DFT results

Crystal	Space group	Theory	Remark	Result	measured
orthorhombic BiMnO₃	-	r²SCAN	the magnetic order is undecided	largest atomic moment 3.30 μB; magnetisation 0.77 T; lead of parallel spins over the best other order 1 meV per magnetic atom	BiMnO3 (monoclinic perovskite, C2): ordered moment = 3.2 μB (for Mn, 20 K, neutron powder diffraction); BiMnO3 (perovskite): saturation moment per atom = 0.72 μB
CoRh	Pmmn, orthorhombic	PBEsol	-	largest atomic moment 1.77 μB; magnetisation 0.98 T; size of the spin polarisation at Fermi level 6 %; lead of parallel spins over the best other order 33 meV per magnetic atom	-
CaHO₂V	P4/mmm, tetragonal	HSE06	-	largest atomic moment 1.26 μB; magnetisation 0.00 T; lead of parallel spins over the best other order -180 meV per magnetic atom	-
AsIrMn	P2₁/m, monoclinic	r²SCAN	the magnetic order is undecided	largest atomic moment 3.88 μB; magnetisation 0.00 T; size of the spin polarisation at Fermi level 0.0 %; lead of parallel spins over the best other order -1.9 meV per magnetic atom	-